DFT results

wurtzite aluminum nitride (space group P6$_3$mc, no. 186), Ga-on-Al substitution neighboring a Hf-on-Al substitution, minimum-energy configuration at every charge state; HSE06 (remark: its two charges lie on unlike sites or axes; not checked against measurements); transition level above the valence band top at a hydrostatic volume change of -1.5% (0/-1) 5.115 eV; transition level above the valence band top at a hydrostatic volume change of +1.5% (0/-1) 4.925 eV; transition level above the valence band top at -2% biaxial strain in the (001) plane (0/-1) 5.329 eV; transition level above the valence band top at -1% strain under uniaxial stress along [100] in the most favourable orientation (0/-1) 5.080 eV; transition level above the valence band top at +1% strain under uniaxial stress along [100] in the most favourable orientation (0/-1) 4.950 eV
rutile tin dioxide (space group P4$_2$/mnm, no. 136), Au-on-Sn substitution, minimum-energy configuration at every charge state; HSE06 (remark: the supercell may bias an open shell's anisotropy; a doubtful electronic state; not checked against measurements); transition level above the valence band top at a hydrostatic volume change of -1.5% (+1/0) 1.973 eV; transition level above the valence band top at a hydrostatic volume change of +1.5% (+1/0) 1.857 eV; transition level above the valence band top at -2% biaxial strain in the (001) plane (+1/0) 1.957 eV; transition level above the valence band top at -1% strain under uniaxial stress along [100] (+1/0) 1.920 eV; transition level above the valence band top at +1% strain under uniaxial stress along [100] (+1/0) 1.912 eV
α-Al2O3 (space group R-3c), F on O's site next to Y on Al's site, in its lowest form at each charge; HSE06 (remark: its two charges lie on unlike sites or axes; not checked against measurements); transition level above the valence band top at a hydrostatic volume change of -1.5% (+1/-1) 7.067 eV; transition level above the valence band top at a hydrostatic volume change of +1.5% (+1/-1) 6.959 eV; transition level above the valence band top at +2% biaxial strain in the (001) plane (+1/-1) 6.657 eV; transition level above the valence band top at -1% strain under uniaxial stress along [100] in the most favourable orientation (+1/-1) 7.010 eV; transition level above the valence band top at +1% strain under uniaxial stress along [100] in the most favourable orientation (+1/-1) 6.936 eV
monoclinic zirconia, Y-on-Zr substitution neighboring the O vacancy, minimum-energy configuration at every charge state; HSE06 (remark: the supercell may bias an open shell's anisotropy; not checked against measurements); transition level above the valence band top at a hydrostatic volume change of -1.5% (0/-1) 4.524 eV; transition level above the valence band top at a hydrostatic volume change of +1.5% (0/-1) 4.507 eV; transition level above the valence band top at -2% biaxial strain in the (001) plane (0/-1) 4.627 eV; transition level above the valence band top at +2% biaxial strain in the (001) plane (0/-1) 4.453 eV; transition level above the valence band top at -1% strain under uniaxial stress along [100] (0/-1) 4.533 eV; transition level above the valence band top at +1% strain under uniaxial stress along [100] (0/-1) 4.486 eV
cubic zinc selenide, Pb-on-Zn substitution, minimum-energy configuration at every charge state; HSE06 (remark: not checked against measurements); transition level above the valence band top at a hydrostatic volume change of -1.5% (+2/+1) 0.422 eV; transition level above the valence band top at a hydrostatic volume change of +1.5% (+2/+1) 0.426 eV; transition level above the valence band top at -2% biaxial strain in the (001) plane (+2/+1) 0.361 eV; transition level above the valence band top at +2% biaxial strain in the (001) plane (+2/+1) 0.327 eV; transition level above the valence band top at -1% strain under uniaxial stress along [110] (+2/+1) 0.377 eV; transition level above the valence band top at +1% strain under uniaxial stress along [110] (+2/+1) 0.397 eV
4H-SiC (space group P63mc), P on Si's site next to vanadium (V, which isn't a vacancy) on Si's site, in its lowest form at each charge; HSE06 (remark: the pair may not be bound; not checked against measurements); transition level above the valence band top at a hydrostatic volume change of -1.5% (+2/+1) 0.574 eV; transition level above the valence band top at a hydrostatic volume change of +1.5% (+2/+1) 0.504 eV; transition level above the valence band top at -2% biaxial strain in the (001) plane (+2/+1) 0.535 eV; transition level above the valence band top at +2% biaxial strain in the (001) plane (+2/+1) 0.376 eV; transition level above the valence band top at -1% strain under uniaxial stress along [100] in the most favourable orientation (+2/+1) 0.484 eV; transition level above the valence band top at +1% strain under uniaxial stress along [100] in the most favourable orientation (+2/+1) 0.481 eV
α-quartz silica (space group P3$_2$21, no. 154), N-on-O substitution neighboring a Sn-on-Si substitution, minimum-energy configuration at every charge state; HSE06 (remark: the supercell may bias an open shell's anisotropy; its two charges lie on unlike sites or axes; not checked against measurements); transition level above the valence band top at a hydrostatic volume change of -1.5% (0/-1) 3.619 eV; transition level above the valence band top at a hydrostatic volume change of +1.5% (0/-1) 3.606 eV; transition level above the valence band top at -2% biaxial strain in the (001) plane (0/-1) 3.653 eV; transition level above the valence band top at +2% biaxial strain in the (001) plane (0/-1) 3.560 eV; transition level above the valence band top at -1% strain under uniaxial stress along [100] in the most favourable orientation (0/-1) 3.616 eV; transition level above the valence band top at +1% strain under uniaxial stress along [100] in the most favourable orientation (0/-1) 3.586 eV
monoclinic HfO2 (space group P21/c), Ba on Hf's site next to Nb on Hf's site, in its lowest form at each charge; HSE06 (remark: the pair may not be bound; the supercell may bias an open shell's anisotropy; not checked against measurements); transition level above the valence band top at a hydrostatic volume change of -1.5% (-2/-3) 5.135 eV; transition level above the valence band top at +2% biaxial strain in the (001) plane (-2/-3) 4.902 eV; transition level above the valence band top at -1% strain under uniaxial stress along [100] (-2/-3) 5.114 eV; transition level above the valence band top at +1% strain under uniaxial stress along [100] (-2/-3) 5.008 eV
germanium-I, S at a substitutional site neighboring F at an interstitial site, minimum-energy configuration at every charge state; HSE06; transition level above the valence band top at a hydrostatic volume change of -1.5% (+1/-1) 0.716 eV; transition level above the valence band top at -2% biaxial strain in the (001) plane in the most favourable orientation (+1/-1) 0.565 eV; transition level above the valence band top at -1% strain under uniaxial stress along [110] in the most favourable orientation (+1/-1) 0.618 eV
sinoite (disilicon dinitride oxide), B-on-Si substitution neighboring a C-on-N substitution, minimum-energy configuration at every charge state; HSE06 (remark: the pair may not be bound; the supercell may bias an open shell's anisotropy; its two charges lie on unlike sites or axes; not checked against measurements); transition level above the valence band top at a hydrostatic volume change of -1.5% (-1/-2) 4.125 eV; transition level above the valence band top at a hydrostatic volume change of +1.5% (-1/-2) 4.036 eV; transition level above the valence band top at -2% biaxial strain in the (001) plane (-1/-2) 4.252 eV; transition level above the valence band top at +2% biaxial strain in the (001) plane (-1/-2) 3.959 eV; transition level above the valence band top at -1% strain under uniaxial stress along [100] (-1/-2) 4.116 eV; transition level above the valence band top at +1% strain under uniaxial stress along [100] (-1/-2) 4.038 eV
cubic cuprous oxide (space group Pn$\bar{3}$m, no. 224), N-on-O substitution neighboring a N-on-O substitution, minimum-energy configuration at every charge state; HSE06 (remark: the spin is unsure; the supercell may bias an open shell's anisotropy; not checked against measurements); transition level above the valence band top at a hydrostatic volume change of -1.5% (0/-1) 0.532 eV; transition level above the valence band top at a hydrostatic volume change of +1.5% (0/-1) 0.545 eV; transition level above the valence band top at -2% biaxial strain in the (001) plane in the most favourable orientation (0/-1) 0.518 eV; transition level above the valence band top at +2% biaxial strain in the (001) plane in the most favourable orientation (0/-1) 0.427 eV; transition level above the valence band top at -1% strain under uniaxial stress along [110] in the most favourable orientation (0/-1) 0.521 eV; transition level above the valence band top at +1% strain under uniaxial stress along [110] in the most favourable orientation (0/-1) 0.521 eV
diamond cubic Si (space group Fd-3m), Sb on Si's site next to a vacancy of Si, in its lowest form at each charge; HSE06 (remark: the spin is unsure); transition level above the valence band top at a hydrostatic volume change of -1.5% (0/-1) 0.759 eV; transition level above the valence band top at a hydrostatic volume change of +1.5% (0/-1) 0.823 eV; transition level above the valence band top at -1% strain under uniaxial stress along [110] in the most favourable orientation (0/-1) 0.770 eV; transition level above the valence band top at +1% strain under uniaxial stress along [110] in the most favourable orientation (0/-1) 0.722 eV